Compound & Case & Functional & Result \\
\hline
the second intermediate in the aqueous cleavage of the W-O bond of WO2(OH)-OWO2OH (a cluster model of WO3) by NH2OH (by its O) & 3 further explicit waters, etchant at 1 mol/L, a path on which the metal first binds the new group; at this point: with the bond whole and a new group other than water on the metal & ωB97M-V/SMD//B3LYP-D4 & W-O Wiberg bond order (bond to the leaving group) 0.31; intrinsic atomic orbital charge on the central W 2.04 e; intrinsic atomic orbital charge on the leaving O -0.85 e \\
second transition state in the aqueous cleavage of the W-O bond of WO2(OH)-OWO2OH (a cluster model of WO3) by acetic acid & 3 further explicit waters, etchant at 1 mol/L, a path on which the metal first binds the new group; at this point: H transfer & ωB97M-V/SMD//B3LYP-D4 & W-O Wiberg bond order (bond to the leaving group) 0.35; intrinsic atomic orbital charge on the central W 2.05 e; intrinsic atomic orbital charge on the leaving O -0.88 e \\
first transition state for W–O bond cleavage in WO$_{2}$(OH)-OWO$_{2}$OH (WO$_{3}$ cluster model) by NH$_{3}$ in water & 3 further explicit waters, etchant at 1 mol/L, a path on which the metal first binds the new group; at this point: W-N forms and H transfer & ωB97M-V/SMD//B3LYP-D4 & W-O Wiberg bond order (bond to the leaving group) 0.86; intrinsic atomic orbital charge on the central W 2.13 e; intrinsic atomic orbital charge on the leaving O -0.83 e; W-N Wiberg bond order (forming bond) 0.05 \\
third transition state in the aqueous cleavage of the W-O bond of WO2(OH)-OWO2OH (a cluster model of WO3) by HO2⁻ (keeping its O-O bond) & 3 further explicit waters, etchant at 1 mol/L, a path on which the metal first binds the new group; at this point: W-O breaks & ωB97M-V/SMD//B3LYP-D4 & W-O Wiberg bond order (bond to the leaving group) 0.05; intrinsic atomic orbital charge on the central W 2.07 e; intrinsic atomic orbital charge on the leaving O -0.83 e \\
third transition state in the aqueous cleavage of the W-O bond of WO2(OH)-OWO2OH (a cluster model of WO3) by F⁻ & 3 further explicit waters, etchant at 1 mol/L, a path on which the metal first binds the new group; at this point: W-O breaks & ωB97M-V/SMD//B3LYP-D4 & W-O Wiberg bond order (bond to the leaving group) 0.03; intrinsic atomic orbital charge on the central W 2.13 e; intrinsic atomic orbital charge on the leaving O -0.83 e \\